With SevenNet-0 (machine-learned potential), we obtain for Ti4SiC2Sb (No. 187) a volume of 14.1 Å³ per atom.
With vdW-DF, we obtain for W3Si5C8 (No. 8) a density of states within about 0.4 eV of the Fermi level of 0.219 states/eV per atom.
Calculations on Re substituting for Ru in Ba3Ru2ZnO9 (No. 164) (sublattice concentration 1/4) with SOGGA yield a density of states within about 0.4 eV of the Fermi level of 0.466 states/eV per atom.
With vdW-DF, we obtain for Ag8Sn3 (No. 12) a density of states within about 0.4 eV of the Fermi level of 0.304 states/eV per atom.
Calculations on Zn substituting for Sn in rock-salt stannous selenide (sublattice concentration 1/16) with r²SCAN+rVV10 (remark: doubtful: the cells may differ in a second way, such as a distortion that only some of them made, so their differences needn't come from the stated change) yield a substitution energy of -0.01 eV.
Calculations on TaCo6Si6 (10-11) (No. 191) (film 10.9 angstroms in thickness) with HISS (remark: doubtful: it includes the strain energy of another functional's geometry) yield a surface energy of 2.68 J/m².
Calculations on a neutral In monovacancy (next to 2 N and 2 P) in In2Al2N3P (No. 6) (-2.4% biaxial strain in the (001) plane of the ordered structure, 32-atom supercell, referenced to the pure elements) with GGA-PBEsol yield a formation energy of -1.17 eV.
Calculations on Pt3TeS5 (No. 8) with rVV10 yield a lowest optical phonon at the zone centre (negative if imaginary) of 55.94 cm⁻¹.
Calculations on Fe3Co2Si3 (No. 65) with GGA-PBEsol yield a bulk modulus of 248 GPa.
Calculations on Sc2BiS (No. 166) with HISS yield a density of states within about 0.2 eV of the Fermi level of 0.391 states/eV per atom and a mean Fermi velocity of 5.627 10⁵ m/s.
Calculations on In substituting for Pt in sudovikovite (platinum(IV) selenide) (sublattice concentration 1/9) with r²SCAN+D3(BJ) yield a lattice constant a of 3.745 Å, a lattice constant c of 5.362 Å, a mean distance from the doped site to its 6 nearest neighbours of 2.682 Å and a change in volume per atom of 3.242 %.
Calculations on KAs2 (No. 12) with HISS yield a computed smallest direct gap of 1.447 eV.
With PET-MAD-S 1.6 (machine-learned potential), we obtain for hexagonal close-packed elemental tin (0001) (film 21.3 angstroms in thickness) a surface energy of 0.33 J/m². In the lab, Sn (I41/amd) shows a mean surface energy of 0.685 J/m² (solid-vapour, at the melting point).
Calculations on a neutral Co antisite on the Y site in YCoF5 (No. 15) (supercell size: 28 atoms) with r²SCAN yield a computed widest gap near the Fermi level of 1.340 eV and a computed gap between filled and empty levels of 0.000 eV.
Calculations on NaAg3ZrSe4 (No. 215) with r²SCAN yield a mean electron effective mass of 0.30 electron masses.
With SevenNet-0 (machine-learned potential), we obtain for Sb substituting for Mg in Mg6SiO8 (No. 225) (sublattice concentration 1/12) a substitution energy of 7.40 eV.
With SCAN+rVV10, we obtain for Si substituting for Ga in Ni3Zn3Ga (No. 166) (sublattice concentration 1/4) (remark: doubtful: it includes the strain energy of another functional's geometry) a substitution energy of -0.09 eV.
Calculations on Pb substituting for W in D019 WCo3 (No. 194) (sublattice concentration 1/6) with GGA-PBEsol yield a density of states within about 0.4 eV of the Fermi level of 0.997 states/eV per atom, a spin polarisation near the Fermi level of -3.19 %, a net spin moment of the cell of 2.097 μB and a largest spin moment on one atom of 0.171 μB.
With r²SCAN+D3(BJ)-ATM+SOC, we obtain for I substituting for Se in In2GaTe2Se (C2) (1 in 5) (remark: doubtful: it includes the strain energy of another functional's geometry) a substitution energy of 0.18 eV.
Calculations on CsKPdH2 (110) (No. 107) (film 12.0 angstroms in thickness) with WC yield a computed smallest direct gap of 1.436 eV.
Calculations on Nb substituting for Ti in TiCoAl (No. 107) (sublattice concentration 1/9) with r²SCAN yield a substitution energy of 0.29 eV.
With DFT-LDA, we obtain for the (100) surface of Mg3Ge2 (P43212) (10.6 Å film) a work function of 3.99 eV.
With GGA-PBEsol, we obtain for Zn substituting for Fe in Cs4Fe2O5 (C2/c) (1 in 8) (remark: not the ground state) a net spin moment of the cell of 34 μB and a largest spin moment on one atom of 3.539 μB.
Calculations on CaNi2F6 (No. 12) with HSE yield a computed band gap of 6.41 eV.